Calculated properties

Calculations on Au2CuSn3 in Cm with PBEsol yield a V/N of 21 Å³/atom. Calculations on InAlN2 in P3m1 (-1.5% biaxial strain in the (0001) plane) with SevenNet-0 (machine-learned potential) yield an elastic strain energy of 6.309 meV/atom and a half-trace of the in-plane stress tensor (compression negative) of -5.182 GPa.